compound; symmetry; system; functional; remark; result
cubic Nb6RuIr; Pm-3, cubic; -; OFR2; -; V/N 16.8 Å³ per atom
hexagonal CaCuGe; P-6m2, hexagonal; with the lattice vectors of SrCuGe; DFT-r2SCAN; -; resistivity ρ at 300 K 21.3 μΩ cm
rhombohedral In2Al2P3As; R3m, rhombohedral; -; DFT-HSE06; -; min. optical phonon freq. at Γ (imag. as negative) 43.75 cm⁻¹
orthorhombic ordered Cs0.5Li0.5I; Immm, orthorhombic; -; DFT-r2SCAN; -; static k value 6.4
orthorhombic Zr2AuAg; Cmmm, orthorhombic; with the lattice vectors of Zr2AuZn; DFT-HSE06; -; "average DOS within approximately ±0.2 eV of the Fermi level 0.706 states/eV per atom; mean Fermi velocity ⟨vF⟩ 6.476 10⁵ m/s"
orthorhombic Na3AsS4 (sodium thioarsenate); Pmn2_1, orthorhombic; with the lattice vectors of Ag3AsS4; DFT-PBEsol; without LO-TO splitting; ω_max(Γ) 432 cm⁻¹
trigonal KScSSe; P3m1, trigonal; -; DD-RSH-CAM; -; calculated minimum direct band gap 3.502 eV
monoclinic Ag4InGa3Sb4; Pm, monoclinic; -; DFT-HSE06; -; calculated bandgap energy 0.00 eV
InCl2I; C2/m; -; r²SCAN+D3(BJ); without LO-TO splitting; ω_max(Γ) 362 cm⁻¹
cubic InNbO4 (indium niobate); F-43m, cubic; -; DFT-PBEsol; -; E_f -2.11 eV per atom
trigonal ZnSnSe; P3m1, trigonal; -; DFT-HSE06; -; V/N 22.7 Å³ per atom
trigonal GaAl3As3Sb; P3m1, trigonal; -; DFT-PBEsol; -; V/N 24.3 Å³ per atom